First-principles data

## tetragonal BaSrIr2N2 in P-4m2
DFT (r2SCAN) results
plasma energy ħω_p: 5.30 eV
rms band velocity at the Fermi level: 8.18 ×10⁵ m/s
ρ_0 × λ: 15.2 ×10⁻¹⁶ Ω m²
lowest free-carrier plasma energy: 1.73 eV
largest principal value of ω_p: 6.37 eV
ρλ product along the best axis: 10.8 ×10⁻¹⁶ Ω m²

## Hg3SeS2 in Cmc21
r²SCAN+rVV10 results
L* value: 59
a* value: -2
b* (CIELAB color): -2
chroma C*: 2

## triclinic MnCr(PO4)2 in P1
r²SCAN+U results
first-neighbor distance r(P–O): 1.49 Å
first-neighbor distance r(Mn–O): 1.85 Å
first-neighbor distance r(Cr–O): 1.89 Å

## orthorhombic SrRhBi2 in Immm
r²SCAN+rVV10 results
interband imaginary permittivity ε″ at 3 eV: 9.3
interband imaginary permittivity ε″ at 5 eV: 8.0

## tetragonal Cs7Cd3Br13 in I4/mcm
r²SCAN+rVV10 shifted to the HSE06 gap results
direct absorption onset at α = 1 μm⁻¹: 4.34 eV
calculated excess of the optical onset over the energy gap: 0.10 eV
direct absorption onset at α = 10 μm⁻¹: 5.00 eV
coefficient of direct absorption for 589 nm light: 0.00 per μm
theoretical maximum power conversion efficiency of a 0.5 μm thick solar cell from direct absorption: 0.0 %

## cubic CrMnIrGe in F-43m
DFT (r2SCAN) results
magnitude of m_s(Cr) with SOC: 2.46 μB
magnitude of m_s(Mn) with SOC: 3.73 μB
magnitude of m_s(Ir) with SOC: 0.32 μB
net spin moment with SOC: 1.68 μB per formula unit

## tetragonal LaGaO2S in P4mm
r²SCAN shifted to the HSE06 gap results
static refractive index n(0): 2.16
optical permittivity ε_opt: 4.66
589 nm refractive index: 2.23
Δn(λ → ∞): 0.051
refractive-index anisotropy at 589 nm: 0.069
direct absorption onset at α = 1 μm⁻¹: 3.07 eV

## monoclinic Sc4NiGa in C2/c
DFT (r2SCAN) results
mean Bader atomic volume of scandium: 15.2 Å³
mean Bader atomic volume of nickel: 25.9 Å³
mean Bader atomic volume of gallium: 36.7 Å³